Task: estimate the HSE06 ΔSCF on r²SCAN+rVV10 geometries result for a Mo atom (in Cl3MoO; bonded to O and 3 Cl, and to 2 O of the surface) of the adsorbed product of the step O-H* + MoOCl4 → O-MoOCl3* + HCl on hydroxylated monoclinic HfO2(-111), with 2.3 terminal OH and 2.3 bridging OH per nm² (coverage 0.76 per nm²) (remark: its lab check passed, but had no case like this; its calibration, in a metal, may not carry over; the product may have lower forms; less sure, as electrons probably drifted into a level that the hole pulls down; functionals disagree widely; less sure for a transition metal in a compound).
Answer: molybdenum 3d5/2 ionisation energy referred to the adsorbate-free surface's vacuum level after calibration against a single measured line 238.29 eV